Compound & System & Method & Remark & Result \\
\hline
α-quartz SiO2(10-10) with 7.6 vicinal silanols per nm² & surface O atom (bonded to 2 Si; 2.6 Å below the surface's top heavy atom; one of 10 alike) & PBEsol ΔSCF on r2SCAN+rVV10 geometries & its lab check passed, but had no case like this & O 1s binding energy (referenced to the vacuum level, calibrated to one measured line) 538.08 eV; ΔBE(O 1s) vs. the substrate peak 0.00 eV \\
amorphous HfO2 with 6.7 OH per nm² & O atom (bonded to H and C; donating an H bond to O) of intact adsorbed acetic acid, coverage 0.84 per nm² & PBEsol ΔSCF on r2SCAN+rVV10 geometries & its lab check passed, but had no case like this; one small patch, and a learned potential made the glass & binding energy E$_b$ of the oxygen 1s level with respect to the vacuum level of the surface without adsorbates (calibrated to one measured line) 538.16 eV; ΔBE(O 1s) vs. the substrate peak 3.64 eV \\